Computed values

| Formula | System | Method | Remark | Net N growth per cycle (400 °C) [atoms/nm²] | Net Ta growth per cycle (400 °C) [atoms/nm²] |
|---|---|---|---|---|---|
| thermal ALD of TaN on N-terminated ε-TaN(10-11) from TaI5, then N2H4 | doses: 10 Pa for 2 s then 100 Pa for 10 s, with 5 s purges | a mean-field microkinetic model on r2SCAN+rVV10//rev-vdW-DF2 (worse than guessing on published processes) | this model missed its lab check; the model lacks some of a nitride's states, so a lack of growth may be false; self-limited growth, off the film's composition | 1.2 | 0.81 |